Calculated properties

* H4 I2 Rb2 S1 Se1 in Pmm2, orthorhombic: HSE (remark: doubtful: it includes the strain energy of another functional's geometry) ΔE_mix vs. Pmma RbH2SeI and Pmma RbH2SI -0.220 meV atom⁻¹